Calculations on the reaction N-H* + MoO2Cl2 → N-MoO2Cl* + HCl at a full inhibitor layer of aniline (bound by aniline + NH2* → C6H6N* + NH3; 3.8 per nm²), less one molecule per cell, on amine-functionalized monoclinic HfO2(001) bearing 3.8 bridging NH2 and 3.8 bridging OH groups per square nanometer (1.06 nm² cell, gas at 10 Pa) with transition-state theory on rev-vdW-DF2//r²SCAN+rVV10 (remark: not checked against measurements; an unconfirmed saddle; the slab has a lower form; with estimated vibrations) yield an Arrhenius activation energy for reaction from the adsorbed state (400 °C) of 0.91 eV, a log k (base 10, k in s⁻¹) for the surface reaction from the adsorbed state at 400 °C of 6.4, a log10 kr (reverse reaction, kr in s⁻¹) at 400 °C of 9.1 and a log10 of the reaction probability at 400 °C of -3.8.